According to RPBE-D3//r²SCAN+rVV10, thiophene adsorbed on amorphous SiO2 with 4.1 F per nm² (molecular adsorption, coverage 0.69 nm⁻²) (remark: not checked against measurements; one small patch, and a learned potential made the glass; the surface is metastable, as it has a lower form) has an adsorption energy (negative if bound) of -0.47 eV.
According to ωB97M-V//r²SCAN+rVV10, InMe3 adsorbed on chlorinated monoclinic HfO2(-111), with 2.3 terminal Cl and 6.9 bridging Cl per nm² (coverage 0.76 per nm², intact) (remark: not checked against measurements; at best metastable, as a reacted form is lower in r2SCAN+rVV10) has an adsorption energy (negative if bound) of -0.62 eV.
At the CCSD(T)-corrected RPA+rSE//r²SCAN+rVV10 level, HBr adsorbed on H-terminated Si(100)-(2×1) with one H per dimer atom (molecular adsorption, coverage 0.85 nm⁻²) (remark: not checked against measurements) shows an adsorption energy (negative if bound) of -0.18 eV.
According to r²SCAN+rVV10, (1,3-cyclohexadiene)(methylcyclopentadienyl)iridium adsorbed on hydroxylated α-Al2O3(0001), with 15.3 bridging OH per nm² (molecular adsorption, coverage 0.73 nm⁻²) (remark: not checked against measurements) has an adsorption energy (negative if bound) of -0.89 eV.